DFT results

1. cesium calcium iodide in #167, Br_{I} defect, 1 of 18 replaced: HSE06 mean distance from the doped site to its 2 nearest neighbours 2.876 Å
2. alpha-cristobalite SiO2 in P41212, H substituting for O, 1 in 32: HSE06 mean distance from the doped site to its 2 nearest neighbours 1.875 Å, change in volume per atom 2.869 %